Computed values

1. zincite (zinc(II) oxide), Cu-for-Zn substitution neighboring a N-for-O substitution, charge 0, spin 1, about C1 symmetry, nucleus: Zn with 3 O at 1.96 Å and 1 N at 2.06 Å, 3.16 Å from the atom with the most spin: HSE06 hybrid DFT (remark: the isotropic part lacks core polarization) smallest-magnitude principal value of the ⁶⁷Zn hyperfine tensor 0.05 MHz, principal component of A(⁶⁷Zn) with the second-largest absolute value -0.63 MHz, zinc-67 hyperfine interaction along the principal axis of strongest coupling 12.5 MHz